C1 Ta1 W3 (P4/mmm, No. 123); r2SCAN; density: 17.20 g/cm³; energy above competing phases: 167 meV/atom; cohesive energy: 8.00 eV/atom; states at Fermi level: 0.59 per eV per atom